Simulation summary

ordered GaTe0.5Se0.5, freestanding sheet by DFT (LDA) -> calculated electronic band gap 1.25 eV
triclinic Zr2CrWTa4C8 (space group P-1) by DFT-r2SCAN -> DOS within ~0.4 eV of E_F 0.297 states/eV per atom, electron spin polarization in an energy window around E_F -1.83 %, largest atomic spin magnetic moment 2.386 μB
fcc elemental tantalum by DFT-PBEsol -> DOS within ~0.2 eV of E_F 1.208 states/eV per atom, average Fermi velocity 5.732 10⁵ m/s
triclinic C10H6Se2 (space group P-1), pressurized to 0.5 GPa by DFT (LDA) -> hole effective mass m_h* harmonically averaged over directions 2.076 m_e
rhombohedral SrLu2HfO6 (space group R-3) by TASK -> effective mass of electrons 1.22 m_e
trigonal RbCdSbCl6 (space group P312), (0001) biaxial strain, ε = -1.2% by DFT-HSE06 -> calculated direct gap E_g,dir 4.409 eV, total energy per atom referenced to zero strain 1.037 meV/atom, mean biaxial stress (tension positive) -0.369 GPa
W2Co2Ni3 (space group Cmmm), spins 120° spiral by DFT (LDA) -> DOS within ~0.4 eV of E_F 1.421 states/eV per atom, largest atomic spin magnetic moment 0.273 μB, total energy relative to the calculation initialised with parallel magnetic moments 61.71 meV per Co atom
rhombohedral GdOH (space group R-3m), (0001) biaxial strain, ε = +1.5% by MACE-MPA-0 (machine-learned potential) -> total energy per atom referenced to zero strain 3.862 meV/atom, mean biaxial stress (tension positive) 3.055 GPa